cadmium iodide Cd3I5 (P3m1, no. 156) by r²SCAN+rVV10 → bulk elastic modulus 18 GPa
GeSb2Se4 (R3m, no. 160) by r²SCAN+rVV10 → bulk elastic modulus 37 GPa
platinum boride Pt2B (P-3m1, no. 164) by r²SCAN → bulk elastic modulus 226 GPa
rubidium indium telluride RbInTe2 (C2/c, no. 15) by r²SCAN+rVV10 → bulk elastic modulus 19 GPa
Ru3Ga intermetallic (Pmma, no. 51) by DFT-LDA → bulk elastic modulus 297 GPa
Cu2Nb7TcO20F (Cm, no. 8) by r²SCAN → bulk elastic modulus 220 GPa
Ga4GeSiTe4 (P3m1, no. 156) by r²SCAN+rVV10 → bulk elastic modulus 31 GPa
SbAsSeS2 (P21/c, no. 14) by r²SCAN+D4 → bulk elastic modulus 18 GPa
silver magnesium oxide AgMg15O16 (I4/mmm, no. 139) by r²SCAN → bulk elastic modulus 163 GPa
yttrium aluminum vanadium oxide Y2AlVO6 (P21/c, no. 14) by r²SCAN → bulk elastic modulus 204 GPa
copper technetium oxide CuTcO4 (P3121, no. 152) by r²SCAN+U → bulk elastic modulus 8 GPa
Hg3Cd4O6(OH)Cl (P2/m, no. 10) by r²SCAN+rVV10 → bulk elastic modulus 45 GPa
nickel cadmium boride Ni3CdB2 (C2/m, no. 12) by r²SCAN → bulk elastic modulus 183 GPa
strontium iridium phosphide SrIr2P2 (P3221, no. 154) by r²SCAN → bulk elastic modulus 143 GPa
silver gallium telluride Ag5Ga4Te9 (C2, no. 5) by r²SCAN → bulk elastic modulus 46 GPa
MgScZr3CN4 (Imm2, no. 44) by r²SCAN → bulk elastic modulus 219 GPa
Sr2MnSi2O7 melilite by r²SCAN+U → bulk elastic modulus 91 GPa
Cs2Zr6TiTa2C6Bi4 (R-3, no. 148) by r²SCAN → bulk elastic modulus 46 GPa
YHf2Zr10C8O8 (C2/m, no. 12) by r²SCAN → bulk elastic modulus 138 GPa
Lu6V36C35 (C2/m) by r²SCAN → bulk elastic modulus 214 GPa
KGaGeSe4 (I-4) by r²SCAN+rVV10 → bulk elastic modulus 22 GPa
Mn2CrSbO6 (R3) by r²SCAN+U → bulk elastic modulus 165 GPa
Sr2B2O5 (P-1, no. 2) by r²SCAN → bulk elastic modulus 72 GPa
Nb(S2)(P2S6) (Cmce, no. 64) by r²SCAN+rVV10 → bulk elastic modulus 15 GPa
Ag3SnGe4P6 (I-42m) by r²SCAN → bulk elastic modulus 69 GPa
chromium arsenide CrAs (P63/mmc, no. 194) by r²SCAN+rVV10 → bulk elastic modulus 107 GPa
silver magnesium cadmium telluride AgMg8Cd7Te16 (Pm, no. 6) by r²SCAN → bulk elastic modulus 38 GPa
Pd15CuBeBi7 intermetallic (P1, no. 1) by r²SCAN → bulk elastic modulus 111 GPa
CeZr5C4N2 (P21/m, no. 11) by GGA-PBEsol → bulk elastic modulus 222 GPa
Mg2Hf2C (P-3m1) by r²SCAN → bulk elastic modulus 85 GPa
Sr2PI (R-3m, no. 166) by r²SCAN → bulk elastic modulus 31 GPa
Ca2Sc3Ge4 (Pnma) by r²SCAN → bulk elastic modulus 72 GPa